Computed values

double perovskite Ca3O6W ((100) biaxial strain, ε = +1.2%) was studied in GGA-PBEsol, where its lowest zone-center optical phonon frequency (negative if imaginary) equals 72.98 cm⁻¹. Within r²SCAN, ilmenite CdSnO3 (space group R-3) (+0.75% uniaxial strain along [11-20]) is found to have a lowest zone-center optical phonon frequency (negative if imaginary) of 108.3 cm⁻¹, a relative permittivity εr (electronic contribution, averaged over directions) of 4.344 and a static refractive index n(0) averaged over directions of 2.084. Within GGA-PBEsol, 33R-CSi ((0001) biaxial strain, ε = +3%) is found to have a lowest zone-center optical phonon frequency (negative if imaginary) of 81.99 cm⁻¹, a relative permittivity εr (electronic contribution, averaged over directions) of 7.349, a static refractive index n(0) averaged over directions of 2.711 and a double refraction (ne − no) of -0.005. Measurements on unstrained CSi (3C, F-43m) find an electronic permittivity of 6.5. Measurements on unstrained CSi (phase not stated) find a size of the birefringence of 0.043 (single crystal, at 589 nm). Measurements on unstrained CSi (wurtzite, P63mc) find a refractive index of 2.648 (at 589.5 nm). Within r²SCAN, Cd2Hg2Se5Zn (space group Cm) is found to have a lowest zone-center optical phonon frequency (negative if imaginary) of 19.92 cm⁻¹. Within GGA-PBEsol, PtWZr6 (space group I4/mmm) (under an applied pressure of 4.5 GPa) is found to have a lowest zone-center optical phonon frequency (negative if imaginary) of 104.3 cm⁻¹. CdO6Zn5 (space group C222) was studied in GGA-PBEsol, where its lowest zone-center optical phonon frequency (negative if imaginary) equals 83.52 cm⁻¹, its orientation-averaged phonon thermal conductivity at 300 K equals 16.19 W/m·K and its average κL at 300 K (isotopically pure) equals 17.20 W/m·K. Within MACE-MPA-0 (machine-learned potential), As4Ba3Zn2 (space group C2/m) (in the unit cell of Ba3Zn2P4) is found to have a lowest zone-center optical phonon frequency (negative if imaginary) of 68.58 cm⁻¹. Within r²SCAN, BeHg4S4Se (space group R3m) is found to have a lowest zone-center optical phonon frequency (negative if imaginary) of 15.59 cm⁻¹. Within PET-OMat-S (machine-learned potential), Sr3Ca3CoCu2Al3 (space group Cm) (at 2 GPa) is found to have a lowest zone-center optical phonon frequency (negative if imaginary) of 70.16 cm⁻¹. CuScSe2 (space group P4/mmm) was studied in GGA-PBEsol, where its lowest zone-center optical phonon frequency (negative if imaginary) equals -88.68 cm⁻¹. Mo3Co (space group Pm-3n) was studied in HSE06 (remark: doubtful), where its lowest zone-center optical phonon frequency (negative if imaginary) equals -200.4 cm⁻¹. AuS2Sb (space group Pnma) was studied in rVV10, where its lowest zone-center optical phonon frequency (negative if imaginary) equals -59.43 cm⁻¹. Within PET-OMat-S (machine-learned potential), K3In2Br5 (space group I4/mmm) (+2.25% shear strain between [110] and [001]) is found to have a lowest zone-center optical phonon frequency (negative if imaginary) of 17.52 cm⁻¹. Co2IrV3 (space group C2/m) was studied in GGA-PBEsol, where its lowest zone-center optical phonon frequency (negative if imaginary) equals 111.6 cm⁻¹. Within SevenNet-l3i5 (machine-learned potential), Br2LiTl (space group Cmcm) is found to have a lowest zone-center optical phonon frequency (negative if imaginary) of -25.22 cm⁻¹. Cd2GaLiTe4 (space group I-42m) was studied in r²SCAN, where its lowest zone-center optical phonon frequency (negative if imaginary) equals 43.48 cm⁻¹. Within LDA, SeZr2 (space group P-3m1) is found to have a lowest zone-center optical phonon frequency (negative if imaginary) of 132.4 cm⁻¹. Within r²SCAN, F8SiSr2 (space group C2/m) (uniaxial [001] strain of +1%) is found to have a lowest zone-center optical phonon frequency (negative if imaginary) of 76.81 cm⁻¹. Hg2SeTe (space group P3m1) (uniaxial [1-100] strain of +1.5%) was studied in Stillinger-Weber (force field), where its lowest zone-center optical phonon frequency (negative if imaginary) equals 27.76 cm⁻¹. InO4V (space group I4_1/a) (in the unit cell of ScVO4) was studied in r²SCAN, where its lowest zone-center optical phonon frequency (negative if imaginary) equals 142.8 cm⁻¹, its relative permittivity εr (electronic contribution, averaged over directions) equals 5.358, its static refractive index n(0) averaged over directions equals 2.315 and its double refraction (ne − no) equals -0.125. Within r²SCAN, Ca4S3Se (space group P4/mmm) (at 1 GPa) is found to have a lowest zone-center optical phonon frequency (negative if imaginary) of 76.96 cm⁻¹, a relative permittivity εr (electronic contribution, averaged over directions) of 4.746, a static refractive index n(0) averaged over directions of 2.179 and a double refraction (ne − no) of -0.003. Within PET-OMAD-S (machine-learned potential), InGa6P7 (space group R3m) is found to have a lowest zone-center optical phonon frequency (negative if imaginary) of 36.87 cm⁻¹, an orientation-averaged phonon thermal conductivity at 300 K of 37.44 W/m·K, a 300 K lattice thermal conductivity (LTC) transverse to the c axis of 43.29 W/m·K, a κph ∥ c at 300 K of 25.74 W/m·K and an average κL at 300 K (isotopically pure) of 39.63 W/m·K. Within MACE-MPA-0 (machine-learned potential), Hf2MoNi (space group P4/mmm) (in the unit cell of Hf2MoPd) is found to have a lowest zone-center optical phonon frequency (negative if imaginary) of 69.55 cm⁻¹. Within GGA-PBEsol, La2O6TiZn (space group R-3) is found to have a lowest zone-center optical phonon frequency (negative if imaginary) of -50.48 cm⁻¹, a relative permittivity εr (electronic contribution, averaged over directions) of 5.716, a static refractive index n(0) averaged over directions of 2.391 and a double refraction (ne − no) of -0.083. TaMnIrAl (space group F-43m) (+1.5% uniaxial strain along [111]) was studied in optPBE-vdW, where its lowest zone-center optical phonon frequency (negative if imaginary) equals 156.1 cm⁻¹. OsSi2 (space group P4/mmm) was studied in GGA-PBEsol, where its lowest zone-center optical phonon frequency (negative if imaginary) equals 185.8 cm⁻¹. Within r²SCAN, Fr2H4Zn (space group I4/mmm) is found to have a lowest zone-center optical phonon frequency (negative if imaginary) of -535.9 cm⁻¹, a relative permittivity εr (electronic contribution, averaged over directions) of 4.489 and a static refractive index n(0) averaged over directions of 2.119. Within SevenNet-0 (machine-learned potential), AsCNaO (space group R-3) is found to have a lowest zone-center optical phonon frequency (negative if imaginary) of 28.75 cm⁻¹. CaGaGePd (space group R3m) was studied in GGA-PBEsol, where its lowest zone-center optical phonon frequency (negative if imaginary) equals 103.3 cm⁻¹, its basal-plane ρe-ph at 300 K equals 26.94 μΩ·cm, its 300 K lattice-scattering resistivity along c equals 47.62 μΩ·cm, its λ equals 0.664 and its mean free path le of conduction electrons at 300 K equals 4.824 nm. CdS2Sn (space group C2) was studied in GGA-PBEsol, where its lowest zone-center optical phonon frequency (negative if imaginary) equals 52.98 cm⁻¹. Ga2AlPSb2 (space group P3m1) (-2% biaxial strain in the (10-10) plane) was studied in r²SCAN, where its lowest zone-center optical phonon frequency (negative if imaginary) equals 44.16 cm⁻¹. Within SevenNet-l3i5 (machine-learned potential), CoMoNb2 (space group P4/mmm) (uniaxial [001] strain of +2.4%) is found to have a lowest zone-center optical phonon frequency (negative if imaginary) of -35.31 cm⁻¹.